{"compound": "Ga3La2Rh2", "space_group": "C2/m", "method": "r2SCAN", "D(EF) [per eV per atom]": 0.61}
{"compound": "La4CuN2", "space_group": "Cmcm", "method": "r2SCAN", "D(EF) [per eV per atom]": 0.61}
{"compound": "InMg2Sr3", "space_group": "P-3m1", "method": "r2SCAN", "D(EF) [per eV per atom]": 0.65}
{"compound": "GePt3", "space_group": "I4/mcm", "method": "r2SCAN", "D(EF) [per eV per atom]": 0.17}